Simulation summary

Formula	Space group	Method	Remark	Formation energy referenced to the C2/m phases of La$_5$Ta$_2$O$_{12}$ and Y$_5$Ta$_2$O$_{12}$ [meV per atom]
LaY$_4$Ta$_2$O$_{12}$	Cm, #8	HISS+SOC	doubtful: it includes the strain energy of another functional's geometry	17.49
La$_2$Y$_3$Ta$_2$O$_{12}$	C2/m, #12	WC	doubtful: it includes the strain energy of another functional's geometry	24.86